Task: estimate the HSE06+D3(BJ) result for HfTi2TaS2Te5Se (Pm) (remark: doubtful: it includes the strain energy of another functional's geometry).
Answer: energy relative to the composition-weighted average of Hf3TaS2Te5Se and Ti3TaS2Te5Se in their Pm forms -8.571 meV per atom